Calculated properties

La6SnPbO4 in Cmmm / MS-B86bl (remark: doubtful: it includes the strain energy of another functional's geometry) / ΔE$_{mix}$ vs. I4/mmm La$_{3}$SnO$_{2}$ and I4/mmm La$_{3}$PbO$_{2}$ 0.254 meV/atom